HSE06 run on BaSCl [Immm] finished: computed band-gap energy = 3.4 eV
r2SCAN run on Mg2Ge3O8 [C2/m] finished: G-modulus = 65 GPa, E = 171 GPa
r2SCAN run on intermetallic FeCo5Ga2 [I4/mmm] finished: μ_0M (r2SCAN) = 1.37 T
r2SCAN run on gallium thorium selenide GaTh5Se4 [I4/m] finished: E_form = -1.5 eV per atom
r2SCAN with spin-orbit coupling in second variation run on intermetallic MgZr3Fe8 [R3m] finished: μ_orb of the most magnetic atom (r2SCAN) = 0.037 μB
r2SCAN+U run on BaCaFe4O7 [Cc] finished: largest local moment = 3.70 μB, magnetization = 0.00 T, E(lowest non-FM order) − E(FM) = -121 meV per magnetic atom
AFQMC on cohesion (with the RPA's size correction) run on cubic K2TeCl6 [Fm-3m] finished: AFQMC cohesive energy = 2.77 eV per atom, correlation share of E_coh = 45.3 %
r2SCAN run on intermetallic BaMg4Au [Pmma] finished: crystallographic density Dx = 4.41 g/cm³, signed distance to the hull of all other phases (positive above) = 15 meV per atom, cohesive energy = 2.37 eV per atom, electronic density of states at the Fermi level N(EF) = 0.63 per eV per atom